Computed values

HISS run on H3CdSI3 (space group P1, triclinic), free-standing 2D crystal, layer count 2 finished: computed minimum direct band gap = 3.427 eV, hole effective mass (harmonic mean over directions) = 1.312 m_e